Compound, System, Functional, Remark, Spin splitting of the conduction band edge (minority minus majority) [eV]
"Cd-doped Si3Ge (P-4m2, 6.25% of Ge sites substituted, 7.5×10²⁰ cm⁻³)", "ordered alloy, periodic array of neutral dopants, at the undoped r2SCAN lattice, no spin-orbit coupling", HSE06 on r²SCAN geometries, "not checked against measurements; unreliable, as the coarse k-mesh may polarize the carriers falsely; its carriers are neither clearly free nor bound", 0.010
SiGe (F-43m) at 6.25% V occupancy of the Si site (1.5×10²¹ V atoms per cm³), "ordered alloy, periodic array of neutral dopants, at the undoped r2SCAN lattice, no spin-orbit coupling", HSE06 on r²SCAN geometries, "not checked against measurements; unreliable, as the coarse k-mesh may polarize the carriers falsely; its carriers are neither clearly free nor bound", 0.050
F-43m SiGe host with cadmium incorporated at 3.12% of the silicon lattice positions (7.3×10²⁰ cm⁻³), "ordered alloy, periodic array of neutral dopants, at the undoped r2SCAN lattice, no spin-orbit coupling", HSE06 on r²SCAN geometries, "not checked against measurements; unreliable, as the coarse k-mesh may polarize the carriers falsely; its carriers are neither clearly free nor bound", 0.014